First-principles data

When the aqueous cleavage of the Si-O bond of SiF2-O in the ring SiF2O(SiH2O)2 (a cluster model of strained SiO2) by water (helped by H3PO4) (3 additional explicit water molecules, 1 M etchant, associative mechanism) is calculated with ωB97M-V/SMD//B3LYP-D4 (remark: this method missed its lab check; in ωB97M-V/SMD it lies below a neighboring minimum, so is no barrier from that side), the Gibbs energy of the second transition state relative to the separated reactants (H transfer, 25 °C) is 33.5 kJ/mol and the Gibbs energy of the third transition state relative to the separated reactants (Si-O breaks and H transfer, 25 °C) is 35.9 kJ/mol.
When the aqueous cleavage of the Si-O bond of SiF3-OSO2OH (a cluster model of SiO2 in sulfuric acid) by HF (3 additional explicit water molecules, 1 M etchant, associative mechanism) is calculated with LC-ωPBE-D3(BJ)/SMD//B3LYP-D4 (remark: this method missed its lab check; no saddle was found, so a constrained structure stands in for it), the Gibbs energy of the second transition state relative to the separated reactants (Si-O breaks and H transfer, 25 °C) is -52.0 kJ/mol.
We ran ωB97M-V/SMD//B3LYP-D4 on the aqueous cleavage of the P-O bond of PO(OH)2-OPO(OH)2 (a cluster model of phosphosilicate glass) by HF with H3O⁺ (explicit solvation by 3 extra waters, 1 molar etchant in preassociated form, associative channel) (remark: this method missed its lab check; in ωB97M-V/SMD it lies below a neighboring minimum, so is no barrier from that side) and found that its Gibbs energy of the second transition state relative to the separated reactants (H transfer, 25 °C) is 36.9 kJ/mol.
We ran PBE0-D3(BJ)/SMD//B3LYP-D4 on the aqueous cleavage of the Si-Ge bond of Si(GeH3)3-GeH3 (a cluster model of SiGe) by OH⁻ (3 further explicit waters, etchant at 1 mol/L, associative path) (remark: this method missed its lab check; no saddle was found, so a constrained structure stands in for it) and found that its Gibbs energy of the second transition state relative to the separated reactants (Si-Ge breaks, 25 °C) is 68.4 kJ/mol.
We ran r2SCAN-D4/SMD//B3LYP-D4 on Mo–O bond cleavage in MoO2(OH)-OMoO2OH (MoO3 cluster model) by HF2⁻ and NH4⁺ in aqueous solution (3 additional explicit water molecules, 1 M preassociated etchant, incoming ligand binds to the metal first) (remark: this method missed its lab check; in ωB97M-V/SMD it lies below a neighboring minimum, so is no barrier from that side; includes the metal's uptake of water; the metal may hold too few waters; forms with a further bridge, which can be much lower, were left out) and found that its Gibbs energy of the second transition state relative to the separated reactants (Mo-O breaks and 2 H transfers, 25 °C) is -11.8 kJ/mol.
When H3PO4-mediated Si–N bond scission by water at the Si(OH)2-NH unit of the Si(OH)2NH(SiH2NH)2 ring (silicon nitride cluster model, aqueous phase) (3 additional explicit water molecules, 1 M etchant, associative mechanism) is calculated with r2SCAN-D4/SMD//B3LYP-D4 (remark: this method missed its lab check; in ωB97M-V/SMD it lies below a neighboring minimum, so is no barrier from that side), the Gibbs energy of the second transition state relative to the separated reactants (H transfer, 25 °C) is 6.5 kJ/mol.
When the rupture of the Si–N linkage of the Si(NH2)2-NH moiety in a ring-shaped silicon nitride model cluster, Si(NH2)2NH(SiH2NH), by the HF2⁻ ion in water (3 additional explicit water molecules, 1 M etchant, associative mechanism) is calculated with LC-ωPBE-D3(BJ)/SMD//B3LYP-D4 (remark: this method missed its lab check; in ωB97M-V/SMD it lies below a neighboring minimum, so is no barrier from that side), the Gibbs energy of the second transition state relative to the separated reactants (Si-N breaks, 25 °C) is -40.6 kJ/mol.
We ran PBE0-D3(BJ)/SMD//B3LYP-D4 on aqueous-phase Si–O bond scission in the SiO2 model cluster Si(OSiH3)2F-OSiH3 by H2O with the assistance of ethylenediamine (EDA) (3 additional explicit water molecules, 1 M etchant, associative mechanism) (remark: this method missed its lab check; in ωB97M-V/SMD it lies below a neighboring minimum, so is no barrier from that side) and found that its Gibbs energy of the second transition state relative to the separated reactants (H transfer, 25 °C) is 6.7 kJ/mol.
When hydrolytic cleavage of the Ge–O bond in a Ge(OH)2F-OSiH3 cluster representing the oxide of SiGe in water (model with 3 extra explicit waters, reacting associatively in pure water) is calculated with PBE0-D3(BJ)/SMD//B3LYP-D4 (remark: this method missed its lab check; in ωB97M-V/SMD it lies below a neighboring minimum, so is no barrier from that side), the Gibbs energy of the second transition state relative to the separated reactants (H transfer, 25 °C) is 2.4 kJ/mol and the Gibbs energy of the third transition state relative to the separated reactants (H transfer, 25 °C) is 13.2 kJ/mol.
When Ge-Ge bond cleavage in GeH2F-GeH3 (a cluster model of germanium) by OH⁻ in aqueous solution (3 additional explicit water molecules, 1 M etchant, associative mechanism) is calculated with ωB97M-V/SMD//B3LYP-D4 (remark: this method missed its lab check; no saddle was found, so a constrained structure stands in for it), the Gibbs energy of the second transition state relative to the separated reactants (Ge-Ge breaks, 25 °C) is 64.8 kJ/mol.
When the aqueous cleavage of the Si-Sn bond of SiH3-SnH3 (a cluster model of SiGeSn) by HF (3 further explicit waters, etchant at 1 mol/L, associative path) is calculated with ωB97M-V/SMD//B3LYP-D4 (remark: this method missed its lab check; no saddle was found, so a constrained structure stands in for it), the Gibbs energy of the second transition state relative to the separated reactants (Si-Sn breaks, 25 °C) is 78.0 kJ/mol.
We ran ωB97M-V/C-PCM//B3LYP-D4 on aqueous Si-Ge scission with F⁻ as the etching species (SiHF2-GeH3 cluster for SiGe) (3 additional explicit water molecules, 1 M etchant, associative mechanism) (remark: this method missed its lab check; in ωB97M-V/SMD it lies below a neighboring minimum, so is no barrier from that side) and found that its Gibbs energy of the second transition state relative to the separated reactants (Si-O forms, 25 °C) is 7.6 kJ/mol and its Gibbs energy of the fourth transition state relative to the separated reactants (2 H transfers, 25 °C) is -3.2 kJ/mol.
When the aqueous cleavage of the Hf-N bond of Hf(NH2)3-NHHf(NH2)3 (a cluster model of a nitrogen-rich nitride of Hf) by HCl (3 further explicit waters, etchant at 1 mol/L, its parts already together, a path on which the metal first binds the new group) is calculated with PBE0-D3(BJ)/SMD//B3LYP-D4 (remark: this method missed its lab check; no saddle was found, so a constrained structure stands in for it; includes the metal's uptake of water; the metal may hold too few waters; forms with a further bridge, which can be much lower, were left out), the Gibbs energy of the second transition state relative to the separated reactants (Hf-N breaks, 25 °C) is -378.1 kJ/mol.
We ran PBE0-D3(BJ)/SMD//B3LYP-D4 on the rupture of the Si–N linkage of the Si(OH)2-NH moiety in a ring-shaped silicon nitride model cluster, Si(OH)2NH(SiH2NH)3, by the OH⁻ ion in water (3 additional explicit water molecules, 1 M etchant, associative mechanism) (remark: this method missed its lab check; in ωB97M-V/SMD it lies below a neighboring minimum, so is no barrier from that side) and found that its Gibbs energy of the second transition state relative to the separated reactants (H transfer, 25 °C) is 53.9 kJ/mol and its Gibbs energy of the third transition state relative to the separated reactants (Si-N breaks and 2 H transfers, 25 °C) is 57.2 kJ/mol.
We ran ωB97M-V/SMD//B3LYP-D4 on the aqueous cleavage of the Si-N bond of SiH(NH2)2-NHSiH3 (a cluster model of hydrogen-rich nitride or polysilazane) by HF (3 further explicit waters, etchant at 1 mol/L, associative path) (remark: this method missed its lab check; in ωB97M-V/SMD it lies below a neighboring minimum, so is no barrier from that side) and found that its Gibbs energy of the second transition state relative to the separated reactants (H transfer, 25 °C) is -8.6 kJ/mol and its Gibbs energy of the fourth transition state relative to the separated reactants (H transfer, 25 °C) is -29.3 kJ/mol.
When the Si-C hydrolysis step in acidic wet etching of low-k OSG (modeled by the Si(CH3)2(OH)-CH3 cluster) with aqueous H3O⁺ (3 additional explicit water molecules, 1 M etchant, dissociative pathway) is calculated with r2SCAN-D4/SMD//B3LYP-D4 (remark: this method missed its lab check; in ωB97M-V/SMD it lies below a neighboring minimum, so is no barrier from that side; probably too high, as the hydronium must stay beside the bond), the Gibbs energy of the second transition state relative to the separated reactants (H transfer, 25 °C) is 102.9 kJ/mol.